Formula  Space group  System  Method  Remark  Result
initially bare Si(100), with buckled dimers (p(2×2)), then modified (added Br: 3.4 per nm²)  -  recoil ejection of Br from the surface, kick along the outward normal to the Br atom, which has 1 Br-Si bond to the surface and is outermost, 1.18 nm² cell at 0 K, one trajectory after a recoil of 4.746 eV  r²SCAN molecular dynamics  -  normal kinetic energy of the Br atom at 16.28 fs 3.90 eV; normal kinetic energy of the Br atom at 35.22 fs 2.67 eV; normal kinetic energy of the Br atom at 58.12 fs 1.61 eV; normal kinetic energy of the Br atom at 85.95 fs 0.90 eV; normal kinetic energy of the Br atom at 121.72 fs 0.57 eV; normal kinetic energy of the Br atom at 169.41 fs 0.39 eV
pristine Ru(0001)  -  C atom (bonded to H, 2 C and Ru; one of 5 alike) of intact adsorbed (benzene)(1,3-cyclohexadiene)ruthenium, coverage = 0.99/nm2  r²SCAN+rVV10  partly dissociated, with a bond stretched by over 18%  vertical offset Δz from the highest non-H atom of the pre-adsorption surface 3.7 angstrom
W-O hydrolysis step in acidic wet etching of WO₃ (modeled by the WO₂(OH)-OWO₂OH cluster) with aqueous H₃O⁺  -  4 extra explicit H2O, [etchant] = 1 M, hydrolysis pathway  ωB97M-V/SMD//B3LYP-D4  this method missed its lab check; includes the metal's uptake of water; the metal may hold too few waters; forms with a further bridge, which can be much lower, were left out  electronic energy of the reactant complex relative to the isolated reactants -116.8 kJ/mol; E_elec(PC) rel. to isolated reactants -85.6 kJ/mol
aqueous conversion of [Sn(C2H3O2)(OH)(H2O)] (distorted trigonal pyramidal, singlet, ligand bound by 1 carboxyl O) to [Sn(C2H3O2)(OH)] (trigonal pyramidal, singlet, ligand bound by 2 carboxyl O)  -  balanced by liquid water; ligand, in any protonation state: acetate  LC-ωPBE-D3(BJ)/SMD//B3LYP-D4 with no outer waters  not checked against measurements  standard Gibbs free energy change at 25 °C 2.1 kJ/mol
(2×2)-O/Ir(111) (¼ ML, fcc hollow) after adsorption of 3.9 F per nm²  -  1.02 nm² slab cell  rev-vdW-DF2//r²SCAN+rVV10  r2SCAN+rVV10 missed its lab check on level shifts  WF 7.14 eV; change in work function from the unmodified surface 1.29 eV
supported Re4 cluster on the bare (101̄0) facet of ZnO in the wurtzite (B4) structure  -  -  r²SCAN+rVV10  this method missed its lab check; reactions weren't searched for, so a lower one may exist  energy of the surface-bond-breaking configuration relative to the lowest-energy intact configuration -2.90 eV
HCOOH* → HCOO* + H* on Rh(211) precovered with 5.6 Cl/nm²  -  slab cell with a surface area of 1.07 nm²  harmonic transition-state theory on rev-vdW-DF2  this method missed its lab check on clean surfaces' barriers  lg(k_fwd/s⁻¹) at 200 °C 8.9; lg(k_fwd/s⁻¹) at 300 °C 9.6; lg(k_fwd/s⁻¹) at 400 °C 10.1; lg(k_rev/s⁻¹) at 300 °C, site-normalised, unit coverages 8.1
alpha-Al2O3  R-3c  Ca on Al's site next to interstitial Cu, charge -1, spin 1/2, about C3 symmetry, nucleus: O with 4 Al at 1.80 to 2.00 Å, 4.42 Å from the atom with the most spin, mean of 3 alike  DD-PBE0 on HSE06 geometries  this charge is never the stable one; the sign means little, as η is near 1  ¹⁷O nuclear quadrupole coupling e²Qq/h -2.20 MHz
interstitial C atom close to the interface between Al₂O₃ and 4H-SiC(0001)  -  0.5 Å past interface 2 into amorphous Al₂O₃ on the 4H-SiC(0001̄) C face, bonds to 1 C and 3 Si when charged +2, to 2 Al, 1 C and 1 Si when charged -4  hybrid DFT (HSE06)  one site in one model; includes a wider rearrangement of the stack; involves a charge that breaks a bond of the interface's own; the defect moves or rebonds away from this site; not converged with the cell's size; this method missed its lab check  effective correlation energy U_eff at charge state -3 0.20 eV
amorphous phase of In-Ga-Zn-O with 1:3:6 cation stoichiometry  -  O atom (bonded to 1 Ga and 2 Zn at 1.80 to 1.95 Å), quenched structure 6, no defects  r²SCAN with semicore states  such values missed their lab check; a learned potential made the glass  ¹⁷O quadrupole coupling C_Q (eQV_zz/h) -2.95 MHz
H_i in a-In-Ga-Mg-O (In:Ga:Mg = 1:1:1)  -  model 1 (154 atoms/cell), Fermi level at EC, reservoir ½H₂  hybrid DFT (HSE06)  a learned potential made the glass; not checked against measurements; includes a lasting rearrangement of the glass  formation energy of the charge -1 defect at its most stable site as an OH group with two electrons trapped alongside -0.81 eV
HfSiO4  I41/amd  B on Si's site next to Si on Hf's site, in its lowest form at each charge  hybrid DFT (HSE06)  the pair may not be bound; not checked against measurements  lowest eigenvalue of the elastic dipole tensor in charge state -3, with the Fermi level at the VBM (positive for lattice expansion) 5.2 eV; middle eigenvalue of the elastic dipole tensor, charge state -3, EF at the valence band maximum (positive for lattice expansion) 10.0 eV; maximum principal elastic dipole, charge -3, EF − E_VBM = 0 (positive for expansion) 11.2 eV
alpha-quartz silica  -  Mg_Si-Sn_Si associate, lowest formation energy configuration for each q  hybrid DFT (HSE06)  not checked against measurements  V_rel (q = -1, EF = VBM) 17.0 Å3; charge-state -1 relaxation volume, Fermi level pinned to the conduction band edge 0.1 Å3
a shorted capacitor of polar (Pca21) Hf0.5Zr0.5O2 (111) between Rh(111) electrodes  -  6 cation planes thick, ordered alloy, fcc Rh strained to fit the film, abrupt single-domain model, polarization counted from cubic fluorite, with 1/2 H added for each outermost cation at its top interface, polarized toward the top interface  TASK on r²SCAN+rVV10 geometries  not checked against measurements  out-of-plane E-field in the film (negative if depolarizing) 0.7 MV/cm
an extra Zn atom in amorphous SiBCN with 8% H  -  charge +2, Fermi level at mid-gap, mean over cells' lowest sites  DD-PBE0 on r²SCAN geometries  not checked against measurements; the glass is a bond-switching model; charge or spin leaves the guest in some cells; the guest binds to a flaw of the glass in some cells; the glass settled further in some cells  solution energy relative to a free Zn atom -0.38 eV
normal Si-O bond in the near-interface region of SiO₂ on Si-strained Si₀.₇₅Ge₀.₂₅(001)  -  0.8 Å into the amorphous SiO2 from interface 1, total charge 0, reaction: among the atoms of Si-O + HCl, a step that breaks Cl-H and forms Si-Cl and O-H  r²SCAN + harmonic transition-state theory  one path at one site in one model; a more direct path may be much lower; only H's modes are counted, with one too many at the saddle; no tunnelling; not checked against measurements  deuterium kinetic isotope effect (kH/kD) on the forward rate constant at 125 °C 0.5; deuterium kinetic isotope effect (kH/kD) on the forward rate constant at 400 °C 0.7
HI* → H* + I* on CO-precovered Mo(110) (12.5 CO/nm²)  -  slab cell with a surface area of 1.12 nm²  RPBE//rev-vdW-DF2  the saddle is mainly another motion than the bond's breaking  forward barrier Ea,fwd, referenced to the adsorbed reactant 2.04 eV; reverse activation energy relative to the separately adsorbed products 1.68 eV; transition-state energy referenced to the vapor-phase reactant 2.10 eV
gas-phase protolysis PtH2(MeCp)(CH3) + H2 → PtH3(MeCp) + CH4  -  -  PW6B95-D3(BJ)//ωB97X-D3(BJ)  the same calculation in ωB97M-V missed its lab check on transition metals' reaction enthalpies  enthalpy of reaction at 298 K -80.1 kJ/mol
elementary step SiH₃CH₃* → SiH₂CH₃* + H* on NiSi₂(111) (Si termination) with PF₃ pre-adsorbed at 1.7 per nm²  -  slab cell with a surface area of 1.15 nm²  harmonic transition-state theory on optB88-vdW//rev-vdW-DF2  the same calculation in rev-vdW-DF2 missed its lab check on clean surfaces' barriers  lg(k_fwd/s⁻¹) at 200 °C 2.4; lg(k_fwd/s⁻¹) at 300 °C 4.0; lg(k_fwd/s⁻¹) at 400 °C 5.1; log10(sr) at 300 °C, with sr the reactive sticking coefficient without blocking by the layer -7.1
Sn-substituted AlSb (F-43m, 3.12% Sn occupancy on the Al site, 5.4×10²⁰ cm⁻³)  -  periodically arranged neutral impurities, cell dimensions from r2SCAN+rVV10 for the undoped crystal, no spin-orbit interaction  HSE06 on r²SCAN geometries  not checked against measurements  calculated undoped host band gap 1.739 eV
gaseous MoH(CH3)Br4  -  -  ωB97X-D3(BJ)  -  dipole moment 2.28 D
the gas-phase ligand exchange SiH2ClCH3 + BH3 → SiH3Cl + BH2CH3  -  -  ωB97M-V//ωB97X-D3(BJ)  not checked against measurements  enthalpic barrier at 298 K from infinitely separated reactants along the singlet reaction path 53.7 kJ/mol
Ni2Si  Pnma  added W atom, having taken the site of one Ni, which it pushed off  DFT (r2SCAN)  -  Bader charge on W 0.58 e; W site moment, m(W) 0 μ_B; relaxation volume ΔV_rel 25.1 Å3; minimum W-Si distance 2.44 angstrom; minimum W-Ni distance 2.62 angstrom
V substituted at the Ta position in non-crystalline TaC  -  unweighted average over sites  RPBE on r²SCAN geometries  not checked against measurements; a learned potential made the glass; sites were chosen for an easy hop of the host's atom  vacancy exchange barrier with a neighboring Ta vacancy 1.04 eV
glassy GaF₃  -  ligand transfer F* + Hacac → acac* + HF, which hands acac to a top Ga atom (originally bonded to 5 F), 1.39 nm² slab cell  r²SCAN+rVV10  not checked against measurements; one site of one small amorphous model  adsorption energy of the reactant in the initial state, negative when bound -1.58 eV; energy change of reaction at infinite separation of reactants and products, using the lowest-energy form of the surface found -0.98 eV
amorphous oxide of In and Ga in the atomic ratio 1:2  -  Ga atom (bonded to 5 O; 3.92 Å from the defect) (the lower in shift of 2 such) at an O vacancy holding one H (charge +1; as H on metal; the missing O was bonded to 3 In and 1 Ga; nearest metals Ga at 1.9 Å, In at 2.1 Å, In at 2.3 Å, In at 2.7 Å and In at 3.6 Å)  DFT (r2SCAN)  not checked against measurements; a learned potential made the glass; without the cell's charged background, about 0.2 eV higher per unit of positive charge; with the core hole its sign may differ  initial-state Ga 1s core-level binding energy shift relative to the Ga average in the defect-free film -0.18 eV; defect-induced initial-state shift in the Ga 1s binding energy of the same atom 0.02 eV
near-interface N_O with added H in a-SiO₂/a-InGaZnO₄ (model 2)  -  z = 6.4 Å into amorphous InGaZnO₄, with z = 0 at interface 1  hybrid DFT (HSE06)  one site in one model; includes a wider rearrangement of the stack; an unsure charge correction; its depth differs with its charge; not checked against measurements  E_bind of H (isolated-atom reference, positive = stable against loss of the atom), same charge +5 with and without the atom 4.36 eV; H binding energy with EF at the valence band edge of a-InGaZnO₄ (free-atom reference, positive = bound) 5.20 eV; energy released on binding a free H atom, with the Fermi level at mid-gap of amorphous InGaZnO₄ 3.96 eV
cluster of 2 Zn atoms on the bare NiAl(110) surface  -  most favorable stacked or standing-up configuration  r²SCAN+rVV10  -  shortest Zn-Zn bond length in the cluster 2.45 angstrom; distance to the nearest surface Ni atom 2.35 angstrom; total Bader charge of the cluster 0.09 e; Σm_Hirshfeld over the cluster atoms (spin only) 0.0 μ_B; E_adh (vs. isolated cluster at its as-adsorbed geometry, positive if bound) 2.30 eV
amorphous phase of In-Ga-Zn-O with 2:3:1 cation stoichiometry  -  O atom (bonded to 2 In and 1 Ga; 3.39 Å from the defect) at an O vacancy holding one H (charge +1; as H on metal; the missing O was bonded to 1 In and 2 Ga; nearest metals Ga at 1.8 Å, In at 2.2 Å, Ga at 2.5 Å, Ga at 3.4 Å and Ga at 3.8 Å)  LAK on r²SCAN geometries  such values missed their lab check; a learned potential made the glass  ¹⁷O quadrupole coupling C_Q (eQV_zz/h) -3.45 MHz
monoclinic ZrO2  P21/c  Fe on Zr's site, net spin 5 μB at charge -1 and 4 μB at charge -2  DFT (r2SCAN)  the host also self-traps holes; such values missed their lab check  full width at half maximum of the emission band at 0 K for hole capture at charge -2 0.52 eV
Sc-Al compound ScAl  Pm3̄m, cubic  vacancy-assisted Fe migration, substitutional on the Al site, paired with an Al vacancy, chemical potentials limited by the elemental phases or spontaneous vacancy formation, competing compounds neglected  DFT (r2SCAN)  this method missed its lab check; the whole cell distorts, so it may depend on the cell's size; an upper bound; diffusion in real samples may be far faster  activation energy of diffusion with equilibrium vacancies, Sc-rich 3.26 eV; activation energy of diffusion with equilibrium vacancies, Al-rich 4.24 eV
single Mn atom on S-deficient freestanding monolayer 1T-SnS₂, one S atom removed from the top surface  -  -  HSE06+rVV10 on r²SCAN+rVV10 geometries  the same calculation in r2SCAN+rVV10 missed its lab check; may not be converged  penetration transition-state energy vs. free atom -1.62 eV; energy relative to an adatom on the pristine sheet at the transition state for passing through 1.21 eV